r²SCAN run on Cu8AgPd5In6Sn4 [#6] (remark: doubtful: the cell and its end members may not have kept one structure) finished: energy of mixing from Cu4Ag3In3Sn2 and Cu4Pd3In3Sn2 in the R3m structure = -2.823 meV/atom